{"compound": "a-HfO2 slab with 6.7 surface OH per nm²", "system": "reaction O-H* + Y(MeCp)3 → O-Y(MeCp)2* + MeCpH (Y(MeCp)3 = tris(methylcyclopentadienyl)yttrium) at a full inhibitor layer of butanethiol (bound by BuSH + OH* → C4H9S* + H2O; 3.3 per nm²), less one molecule per cell,, supercell area 1.19 nm², p_gas = 10 Pa", "method": "transition-state theory on r²SCAN+rVV10", "remark": "not checked against measurements; one patch of a glass that a learned potential made; the separated products may be too high; with estimated vibrations", "Arrhenius activation energy of desorption of the gaseous product (250 °C) [eV]": 0.86, "log10 of the prefactor of desorption of the gaseous product in s⁻¹ (250 °C)": 17.1, "log10 of the rate constant of desorption of the gaseous product in s⁻¹ (250 °C)": 8.8}